{"compound": "Ag5Mg2Sn (031) surface", "space_group": "#55", "method": "r²SCAN", "surface energy [J/m2]": 0.8}
{"compound": "BNbRu", "space_group": "#63", "method": "r²SCAN", "density [g/cm³]": 9.19, "energy above competing phases [meV/atom]": 174, "cohesive energy [eV/atom]": 6.77, "states at Fermi level [per eV per atom]": 0.54}
{"compound": "InAl2N3", "space_group": "Cmc21", "system": "(100) surface", "method": "r²SCAN", "surface energy [J/m2]": 2.0}
{"compound": "zinc-blende GeSi", "space_group": "F-43m", "method": "r²SCAN", "bulk modulus [GPa]": 84}
{"compound": "GeNNb3", "space_group": "#63", "system": "neutral V_N, N-rich", "method": "r²SCAN", "formation energy [eV]": 2.3}
{"compound": "O32P8Sb7Y", "space_group": "#8", "method": "rev-vdW-DF2", "density [g/cm³]": 4.37, "energy above competing phases [meV/atom]": 16}
{"compound": "GaSb", "space_group": "P4/nmm", "method": "r2SCAN+rVV10", "calculated band gap [eV]": 0.0, "observed": "GaSb (sphalerite, F-43m): band gap 0.72 eV"}
{"compound": "alpha-titanium (10-13) surface", "space_group": "#194", "method": "r2SCAN+rVV10", "surface energy [J/m2]": 2.4, "observed": "Ti (P63/mmc): mean surface energy 1.7 J/m²"}
{"compound": "Bi16CrO56Sn15", "space_group": "#2", "method": "r²SCAN", "remark": "the magnetic order is undecided", "magnetic moment [μB/atom]": 0.0}
{"compound": "Co3Mo2Si", "space_group": "#194", "method": "r²SCAN", "remark": "the magnetic order is undecided", "largest atomic moment [μB]": 0.72, "magnetisation [T]": 0.11, "size of the spin polarisation at Fermi level [%]": 19, "lead of parallel spins over the best other order [meV per magnetic atom]": -2}
{"compound": "Ag2BaIn2", "space_group": "#62", "method": "r²SCAN", "volume [Å³/atom]": 27}
{"compound": "Bi4Te5S", "space_group": "R-3m", "method": "the study of doping limits (r2SCAN+rVV10, against HSE06's band edges)", "n-type doping limit below the conduction-band bottom [eV]": -0.26}